When the reaction Mo(CH2CHCHCH2)* → Mo(CH2CHCCH2)* + H* on Mo(110) is calculated with harmonic transition-state theory on rev-vdW-DF2 (remark: this method missed its lab check on barriers; a bond is so stretched that an adsorbate may be little more than its pieces), the log10 of the reverse rate coefficient in s⁻¹ per surface site at 300 °C, for unit coverages of the reacting species is 4.0.